{"compound": "Fe3Co2Ni3", "space_group": "P4mm", "system": "(110) surface, 8.6 Å film", "method": "PBEsol", "work function [eV]": 4.73}
{"compound": "InTi8", "space_group": "I4/mmm, No. 139", "system": "(001) face, 5.9 Å film", "method": "vdW-DF-C09", "work function [eV]": 3.23}
{"compound": "CaIn2Pt4Y", "space_group": "P-6m2, No. 187", "system": "(11-20) face, 4.5 Å film", "method": "r2SCAN", "surface energy [J/m2]": 1.16}
{"compound": "H2MnSeO5", "space_group": "C2/c", "method": "r2SCAN", "remark": "not the ground state", "largest spin moment on one atom [μB]": 4.363}